Computed values

Q: What does HISS give for the Au_Ga defect in InGaZnO4 (space group P2/m) (with its cations ordered, net spin 1 μB at charge +1 and 0 μB at charge 0) (remark: such values missed their lab check)?
A: The full width at half maximum of the emission band at 0 K for electron capture at charge +1 is 0.47 eV.

Q: What does DD-r2SCAN give for the Ta_Si defect in diamond cubic Si (net spin 1 μB at charge 0 and 2 μB at charge -1) (remark: such values missed their lab check)?
A: The full width at half maximum of the emission band at 0 K for electron capture at charge 0 is 0.07 eV and the emission FWHM at 0 K for hole capture in charge state -1 is 0.07 eV.

Task: estimate the HISS result for Ni on Al's site in wurtzite AlN (space group P63mc) (net spin 2 μB at charge -1 and 1 μB at charge -2) (remark: such values missed their lab check).
Answer: full width at half maximum of the emission band at 0 K for electron capture at charge -1 0.52 eV and emission FWHM at 0 K for hole capture in charge state -2 0.55 eV

Q: What does DFT-r2SCAN give for the Mo_Zr defect in m-ZrO2 (net spin 1 μB at charge +1 and 2 μB at charge 0) (remark: the host also self-traps holes; such values missed their lab check)?
A: The emission FWHM at 0 K for hole capture in charge state 0 is 0.51 eV.

Q: What does DD-r2SCAN give for Ta on Hf's site in HfO2 (space group Pca21) (net spin 0 μB at charge -3 and 1 μB at charge -4) (remark: such values missed their lab check)?
A: The emission FWHM at 0 K for hole capture in charge state -4 is 0.40 eV.

Task: estimate the DFT-HSE06 result for the Ti_Ga defect in zinc-blende GaAs (space group F-43m) (net spin 1 μB at charge 0 and 2 μB at charge -1) (remark: such values missed their lab check).
Answer: emission FWHM at 0 K for hole capture in charge state -1 0.10 eV

Task: estimate the HISS result for the Pt_Si defect in 4H-SiC (space group P63mc) (on the hexagonal site of Si, net spin 1 μB at charge +1 and 2 μB at charge 0) (remark: the spin is unsure; such values missed their lab check).
Answer: full width at half maximum of the emission band at 0 K for electron capture at charge +1 0.36 eV and emission FWHM at 0 K for hole capture in charge state 0 0.35 eV

Task: estimate the HISS result for the Ni_Si defect in zinc-blende SiGe (space group F-43m) (an ordered alloy, net spin 1 μB at charge +1 and 2 μB at charge 0) (remark: the same atoms are lower as another defect; the spin is unsure; such values missed their lab check).
Answer: full width at half maximum of the emission band at 0 K for electron capture at charge +1 0.08 eV

Q: What does DFT-r2SCAN give for the O_i defect in alpha-Al2O3 (space group R-3c) (net spin 1 μB at charge -1 and 0 μB at charge -2) (remark: one charge is never the lowest (negative U); such values missed their lab check)?
A: The full width at half maximum of the emission band at 0 K for electron capture at charge -1 is 0.86 eV.

Task: estimate the DD-r2SCAN result for the Si_i defect in β-Si3N4 (space group P63/m) (net spin 1 μB at charge +1 and 0 μB at charge 0) (remark: the spin is unsure; such values missed their lab check).
Answer: full width at half maximum of the emission band at 0 K for electron capture at charge +1 0.41 eV and emission FWHM at 0 K for hole capture in charge state 0 0.51 eV

Task: estimate the HISS result for the Mn_La defect in hexagonal La2O3 (net spin 3 μB at charge +1 and 4 μB at charge 0, in a metastable form at charge 0) (remark: one charge is never the lowest (negative U); such values missed their lab check).
Answer: full width at half maximum of the emission band at 0 K for electron capture at charge +1 0.66 eV

Task: estimate the HISS result for the Pt_Hf defect in HfZrO4 (space group Pc) (net spin 0 μB at charge 0 and 1 μB at charge -1) (remark: such values missed their lab check).
Answer: full width at half maximum of the emission band at 0 K for electron capture at charge 0 0.63 eV

Q: What does DFT-HSE06 give for the Ir_i defect in α-quartz SiO2 (space group P3221) (net spin 2 μB at charge +1 and 1 μB at charge 0, in a metastable form at charge +1) (remark: such values missed their lab check)?
A: The full width at half maximum of the emission band at 0 K for electron capture at charge +1 is 0.51 eV and the emission FWHM at 0 K for hole capture in charge state 0 is 0.53 eV.

Task: estimate the DD-r2SCAN result for the Ag_i defect in hexagonal GaN (net spin 1 μB at charge +2 and 0 μB at charge +1) (remark: such values missed their lab check).
Answer: full width at half maximum of the emission band at 0 K for electron capture at charge +2 0.36 eV

Q: What does HISS give for the Ga_i defect in β-Ga2O3 (space group C2/m) (net spin 0 μB at charge +3 and 1 μB at charge +2) (remark: one charge is never the lowest (negative U); the host also self-traps holes; such values missed their lab check)?
A: The emission FWHM at 0 K for hole capture in charge state +2 is 0.66 eV.

Q: What does HISS give for the W_Ga defect in cubic GaP (net spin 1 μB at charge 0 and 0 μB at charge -1) (remark: such values missed their lab check)?
A: The full width at half maximum of the emission band at 0 K for electron capture at charge 0 is 0.12 eV and the emission FWHM at 0 K for hole capture in charge state -1 is 0.12 eV.

Q: What does DD-r2SCAN give for the Hg_C defect in cubic diamond (C) (net spin 2 μB at charge 0 and 1 μB at charge -1) (remark: the spin is unsure; such values missed their lab check)?
A: The full width at half maximum of the emission band at 0 K for electron capture at charge 0 is 0.17 eV and the emission FWHM at 0 K for hole capture in charge state -1 is 0.18 eV.